compound & symmetry & system & method & surface energy [J/m²] \\
\hline
BaGe$_3$O$_4$ (21-30) & P-62c, #190 & - & r2SCAN & 0.37 \\
Ni$_2$Ga (10-11) & P6$_3$/mmc, #194 & NM calculation & r2SCAN & 1.98 \\
Sc5Ga2Sb & I4/mcm & (001) surface & r²SCAN+rVV10 & 1.17 \\
In$_{24}$GaAl$_7$N$_{32}$ (1-11) & P1, #1 & - & r2SCAN & 1.55 \\
MgTaIr2 & I4/mmm & (100) surface & r2SCAN & 2.48 \\
LiMo$_2$O$_4$ (110) & Imma, #74 & - & r²SCAN+U+rVV10 & 1.42 \\
La$_4$Mg (105) & I4/mmm, #139 & - & r2SCAN & 0.75 \\
Ba$_2$MgAs$_2$ (110) & Ibam, #72 & - & r2SCAN & 0.59 \\
Fe$_8$VO$_4$(PO$_4$)$_7$ (100) & P1, #1 & - & r²SCAN+U & 0.55 \\
Hf$_3$InN (011) & Cmcm, #63 & - & PBEsol & 1.89 \\
C$_4$S$_6$ (101) & P2$_1$/c, #14 & - & r²SCAN+rVV10 & 0.19 \\
NaYIrO$_4$ (110) & Pnma, #62 & - & r2SCAN & 1.14 \\